Computed values

Formula  Symmetry  Case  Functional  Result
Ga3Al3TeSe2S3  P31m  under biaxial strain of -1% in the (0001) plane  r²SCAN+D3(BJ)  unit-cell edge length a 6.384 Å; lattice parameter c 8.139 Å; mass per unit volume 3.883 g/cm^3; ⟨d_NN⟩ 2.395 Å; minimum distance from Al to its nearest neighbors 2.336 Å; longest Al–neighbour distance in the first coordination sphere 2.471 Å
Nb2Co3Cu  R-3m  -  DFT-PBEsol  unit-cell edge length a 4.770 Å; lattice parameter c 11.41 Å; mass per unit volume 9.444 g/cm^3; ⟨d_NN⟩ 2.478 Å
Rh7Al  Fm-3m  -  DFT-r2SCAN  unit-cell edge length a 7.588 Å; mass per unit volume 11.36 g/cm^3; ⟨d_NN⟩ 2.683 Å
LiIrS2  P-3m1  -  DFT-r2SCAN  unit-cell edge length a 3.613 Å; lattice parameter c 5.618 Å; mass per unit volume 6.882 g/cm^3; ⟨d_NN⟩ 2.459 Å